DFT results

- Ba₂PbZr₃O₉ (C2, no. 5): DFT (r2SCAN) enthalpy of formation -3.35 eV atom⁻¹
- Nb₃Si₂ (P4/mbm, no. 127): TM average DOS within approximately ±0.2 eV of the Fermi level 0.651 states/eV per atom
- CuAlTe₂ (Pm, no. 6), 2D slab, 3-layer stack: rVV10 electron affinity (EA) 3.79 eV
- Ba5V5O14 (P-3m1): DFT (r2SCAN) largest local spin magnetic moment μ_spin 1.770 Bohr magnetons
- Co₃Cu₂Al₈ (Cmmm, no. 65), (110) slab, 13.1 Å thick layer: r²SCAN+rVV10 E_surf 1.73 J m-2
- Y3Sc2InN6 (P-3m1): DFT (r2SCAN) a-axis length 3.351 Å, c 16.29 Å
- Ca₂ZnNAs (P2₁/m, no. 11), (010) slab, 5.7 Å thick layer: N12 IP 3.60 eV
- Y₂CBr₂ (R-3m, no. 166), 2D slab, 2-layer stack: PET-OMAD-S+D3(BJ) (machine-learned potential) cleaving energy 0.47 J m-2
- Co₂BiO₆ (P-31m, no. 162), (11-20) slab, 4.9 Å thick layer: DFT (PBEsol) net magnetization 0.35 μ_B/atom
- Fe₂PtPdGaSi (P4mm, no. 99): DFT (r2SCAN) average DOS within approximately ±0.4 eV of the Fermi level 0.540 states/eV per atom, spin polarisation near the Fermi level -61.16 %, largest local spin magnetic moment μ_spin 2.569 Bohr magnetons
- CuWO3F2 (P21/m), Fe substituting for Cu, 1 in 4: DSH calculated energy separation between the highest filled and lowest empty states 2.926 eV, net magnetic moment of the simulation cell (spin only) 7 Bohr magnetons, largest local spin magnetic moment μ_spin 4.415 Bohr magnetons
- La₂SbSe (R-3m, no. 166), (11-20) slab, 11.1 Å thick layer: DFT-LDA average DOS within approximately ±0.2 eV of the Fermi level 0.558 states/eV per atom
- NaLiZnO₂ (C2/m, no. 12), (100) slab, 10.5 Å thick layer: DFT (PBEsol) E_surf 0.48 J m-2
- cubic CaAuBi, (110) slab, 19.4 Å thick layer: DFT (r2SCAN) E_surf 0.71 J m-2
- NaSeAsS (Cc, no. 9): DFT (r2SCAN) calculated largest gap near EF 1.279 eV, calculated energy separation between the highest filled and lowest empty states 1.279 eV
- Rh₄BiP₃S₄ (R3, no. 146): hybrid DFT (HSE06) V/N 16.0 Å³ per atom
- Y4GaTeSe2 (P2/m), Sn substituting for Ga, 1 in 4: SevenNet-0 (machine-learned potential) ΔE_sub -0.36 eV
- YFe₆Si₆ (P6/mmm, no. 191), (10-11) slab, 7.4 Å thick layer: r²SCAN+rVV10 average DOS within approximately ±0.2 eV of the Fermi level 0.517 states/eV per atom, spin polarisation near the Fermi level -12.88 %, largest local spin magnetic moment μ_spin 2.654 Bohr magnetons
- Te2Se (R3m), sheet, 1 layer: MACE-MPA-0+D3(BJ) (machine-learned potential) enthalpy of formation 0.18 eV atom⁻¹
- W2SeTe3 (P2/m), sheet, 1 layer: hybrid DFT (HSE06) (remark: doubtful) IP 5.23 eV
- MgYGe (I4/mmm, no. 139), (001) slab, 15.1 Å thick layer: hybrid DFT (HSE06) average DOS within approximately ±0.2 eV of the Fermi level 0.257 states/eV per atom
- MnNi₄Ge, (100)-oriented film, approximately 11 Å thick, indexed in the unit cell of the ordered structure: DFT (PBEsol) a-axis length 3.487 Å, cell parameter along the b axis 5.064 Å, nearest-neighbor distance averaged over all atoms 2.443 Å, distance between the outermost atomic planes 9.827 Å
- Zn₃GaO₄ (I-42m, no. 121), neutral antisite gallium on the zinc sublattice (site 1 of 2), supercell size: 32 atoms: r²SCAN+D4 average DOS within approximately ±0.4 eV of the Fermi level 0.101 states/eV per atom
- SrAl₄O₇ (C2/c, no. 15), manganese at the aluminum position (site 1 of 2), 1 out of 8: DFT (r2SCAN) ΔE_sub 3.80 eV